Within a mean-field microkinetic model on r2SCAN+rVV10//rev-vdW-DF2 (worse than guessing on published processes), two-step thermal ALD of molybdenum on Mo(110) (bis(methylbenzene)molybdenum, then N2H4) (doses: 10 Pa for 2 s then 100 Pa for 10 s, with 5 s purges) (remark: this model missed its lab check; the model has no sink for the precursor's carbon, so any that stays limits growth; saturation is unsure, as dense layers rebuild the surface; no growth of Mo, with solid C favoured; that may be false, as this functional puts deposition too far uphill) is found to have a net Mo growth per cycle (300 °C) of 0.00 atoms/nm².